DFT results

amorphous InGaZnO4 (cooled at 3 K/ps), O atom (bonded to 1 In, 1 Ga and 1 Zn; 3.92 Å from the defect) at interstitial H (charge -1; as a hydroxyl; nearest metals In at 2.5 Å, Zn at 2.6 Å, In at 2.6 Å, Ga at 2.8 Å and Zn at 2.8 Å); HSE06 on r2SCAN geometries (remark: such values missed their lab check; a learned potential made the glass; it may ionize in a larger cell; metals trap two of the electrons, and in HSE06 such forms are almost never as stable as charge +1); nuclear quadrupole coupling constant C_Q of ¹⁷O 5.52 MHz